Simulation summary

## bixbyite In2O3 (Ia-3, no. 206), copper at an interstitial site, 1E20 defects/cc, defect charge +1, free-carrier scattering off
r²SCAN + T-matrix and Boltzmann transport results
remark: this method missed its lab check on dopants that give free carriers; the defect's scattering is probably a little low; rough, as an atom is too loosely held to be harmonic
lattice thermal conductivity (T = 300 K, boundary mean free path Λb = 20 nm): 3.15 W m-1 K-1
lattice thermal conductivity (T = 300 K, boundary mean free path Λb = 100 nm): 4.35 W m-1 K-1
lattice thermal conductivity (T = 300 K, boundary mean free path Λb = 1000 nm): 5.91 W m-1 K-1

## formation of the PH3⁺/W(CO)3⁻ ion pair in electron collisions with free W(CO)3(PH3) molecules
ωB97M-V//ωB97X-D3(BJ) results
remark: not checked against measurements
thermodynamic threshold (T = 0 K): 9.69 eV

## h-BN monolayer, free-standing, with a 21.8° tilt grain boundary of 5- and 7-membered rings with like-atom B-B bonds, and one Al atom
r²SCAN+rVV10 results
remark: not checked against measurements
out-of-plane diffusion barrier across the sheet from the top side, from the landing site: 3.09 eV
Eb(bottom→top) through the sheet, referenced to the landing site: 2.84 eV

## an isolated pair of neutral Cr and Sr atoms, lowest electronic state found
scalar-relativistic r²SCAN results
ΔE from the lowest to the next-lowest electronic configuration found at R = 1.1 Å: 0.05 eV
ΔE from the lowest to the next-lowest electronic configuration found at R = 1.2 Å: 0.14 eV
ΔE from the lowest to the next-lowest electronic configuration found at R = 1.3 Å: 0.46 eV
ΔE from the lowest to the next-lowest electronic configuration found at R = 1.4 Å: 0.65 eV
ΔE from the lowest to the next-lowest electronic configuration found at R = 1.5 Å: 0.63 eV
ΔE from the lowest to the next-lowest electronic configuration found at R = 1.6 Å: 0.26 eV

## SiH3SiH(ads) → SiH3(ads) + SiH(ads) on mixed-terminated (Co/Si) CoSi(100)
optB88-vdW//rev-vdW-DF2 results
remark: the same calculation in rev-vdW-DF2 missed its lab check
intrinsic activation energy of the surface step, from the adsorbed reactant: 0.37 eV

## adsorbed MoOI2 on silicon-terminated MoSi2(10-11) (hexagonal polymorph)
RPBE//rev-vdW-DF2 results
remark: the same calculation in rev-vdW-DF2 missed its lab check
adsorbate binding energy (negative = attractive): -2.89 eV
formation energy referenced to solid Mo and gas-phase HI, H2O and H2: -2.46 eV

## pristine α-Al2O3(0001), surface Al atom (bonded to 3 O, and to N of the adsorbate; 0.5 Å above the adsorbate-free surface's top heavy atom) beside intact adsorbed SiH2(NHtBu)2, adsorbed at an areal density of 0.73/nm²
r²SCAN+rVV10 results
remark: partly dissociated, with a bond stretched by over 18%; a bond of the surface opens
min. Al-O bond distance: 1.71 Å
longest Al–O bond length: 1.85 Å
interatomic distance of the Al-N bond (substrate to adsorbate): 1.88 Å

## gas-phase dissociation GaMe2(OCH2CF3)⁻ → GaMe2 + OCH2CF3⁻
ωB97M-V//ωB97X-D3(BJ) results
remark: not checked against measurements
dissociation energy D_0: 2.13 eV